The reaction O-AlMeCl* + H2O → O-AlCl(OH)* + CH4 (co-reactant's ligand exchange; following O-H* + AlMe2Cl → O-AlMeCl* + CH4; the grafted Al is bonded to one O and one OH of the surface) on α-cristobalite SiO$_2$(101) terminated by 4.9 non-geminal single silanol groups per nm² (lateral cell area of 1.63 nm²) was studied in ωB97M-V//r2SCAN+rVV10 with a CCSD(T) cluster correction (remark: r2SCAN+rVV10 missed its lab check on barriers), where its activation energy from the adsorbed state equals 1.36 eV, its E$_{TS}$ − E(separated reactants) equals 0.33 eV and its reverse activation energy from the adsorbed products equals 1.96 eV.
The etch step (*Si)2SiF2 + HF(g) + HF(g) → (*Si)SiF3 + *SiH + HF(g) (HF breaking the Si-Si back bond, with a second HF as the proton's relay; once the site has reacted with 1 HF) on Si(111), with one H on each top Si atom (1.15 nm² cell) was studied in RPBE//r2SCAN+rVV10 (remark: r2SCAN+rVV10 missed its lab check on barriers), where its activation energy from the adsorbed state equals 1.61 eV, its E$_{TS}$ − E$_{separated}$ reactants equals 1.34 eV and its reverse activation energy from the adsorbed products equals 2.09 eV.